| formula | case | method | remark | shortest O-Ta bond length between adsorbate and surface [angstrom] |
|---|---|---|---|---|
| OH on bare θ-phase TaN(0001) terminating in Ta | not dissociated, surface concentration 1.12E14 cm-2 | RPBE | the surface is metastable, as it has a lower form; at best metastable, as a reacted form is lower in r2SCAN+rVV10 | 2.20 |